Calculated properties

| compound | space group | case | functional | remark | result | observed |
|---|---|---|---|---|---|---|
| Pd2Mo | Cmcm | (110) face, 8.3 Å thick film | HSE | - | theoretical band gap 0.00 eV | - |
| ScPd2Zn3 | P6/mmm | - | r²SCAN | - | a 5.075 Å; unit cell dimension c 4.303 Å | - |
| silver(I) sulfite (Ag2SO3) | P21/c | (001) face, 14.1 Å thick film | mTASK | - | theoretical lowest direct band-gap energy E_dir 3.757 eV | bulk Ag2SO3 (P21/c): optical gap = 3.31 eV (powder, UV-vis diffuse reflectance) |
| CuRh4 | R-3m | - | GGA-PBEsol | without LO-TO splitting | top zone-centre optical mode 262 cm^-1 | - |
| Cd2STe | I-42d | - | GGA-PBEsol | - | cell volume per atom 29.1 Å^3/atom | - |
| In3Au3Sb | R-3 | (11-20) face, 8.3 Å thick film | HSEsol | doubtful: it includes the strain energy of another functional's geometry | surface energy σ 0.35 J m⁻² | - |
| Ir8Rh | I4/mmm | (100) surface, 4.1 Å film | r²SCAN | - | near-Fermi-level density of states (DOS, window half-width ≈ 0.2 eV) 1.752 states/eV per atom | - |
| CuPd2Sc3 | P-3m1 | (10-10) face, 4.0 Å thick film | r²SCAN | - | surface energy σ 1.47 J m⁻² | - |